Simulation summary

the RPA on the rivals' mixture (on r2SCAN's orbitals) gives Ta4CN3 [P-6m2] an energy above the rivals' mixture by the RPA of 85 meV per atom.